Simulation summary

Within DFT-PBEsol, the (C_B + Al_B) complex in h-boron nitride (charge state +1, C1 symmetry, experimental lattice parameters) is found to have a mean C–N distance (defect C to 2 N neighbours) of 1.352 Å.